Computed values

crystal; space group; case; theory; result
ScAuH2F2; R3m; under 3 GPa pressure; r2SCAN+rVV10; computed E_gap 0.00 eV
Ni2H; R-3m; -; LAK; net magnetization 0.36 μ_B/atom